Simulation summary

Crystal & Symmetry & System & Theory & Result \\
\hline
Na2AuSn3 & P63/mmc & neutral Sn-on-Au antisite, 24-atom cell & DFT (r2SCAN) & theoretical gap between filled and empty levels 0.000 eV \\
ordered Ge0.25Si0.75 & Pmmn, #59 & neutral Va(Si) (next to 1 Ge and 3 Si), periodic cell with 32 atoms & DFT (PBEsol) & theoretical gap between filled and empty levels 0.000 eV \\
SnAgScS4 & Imma, #74 & Cl(S) (next to 1 Ag, 1 Sc and 2 Sn), sublattice concentration 1/16 & optB88-vdW & theoretical gap between filled and empty levels 0.000 eV \\
ordered WS1.75Te0.25 & Pm, #6 & I(S) (site 6 of 7), sublattice concentration 1/28 & HSE06+D3(BJ) & theoretical gap between filled and empty levels 0.000 eV \\
antiperovskite SnBa3O & - & La(Ba), 16.7% La substitution & vdW-DF3-opt2 & theoretical gap between filled and empty levels 0.000 eV \\
LaSb5O12 & R-3m, #166 & Sm(La), sublattice concentration 1/4 & DD-RSH-CAM & theoretical gap between filled and empty levels 5.920 eV; net spin moment of the cell 5 μB; largest spin moment on one atom 4.924 μB \\
sodium strontium orthoborate (NaSrBO3) & P21/c, #14 & neutral Va(B), periodic cell with 48 atoms & hybrid DFT (HSE06) & theoretical gap between filled and empty levels 2.270 eV; net spin moment of the cell 3 μB; largest spin moment on one atom 0.991 μB \\
CdHgSeTe & P3m1 & Cl substituting for Se (site 1 of 3), 1 in 9 & hybrid DFT (HSE06) & theoretical gap between filled and empty levels 0.000 eV \\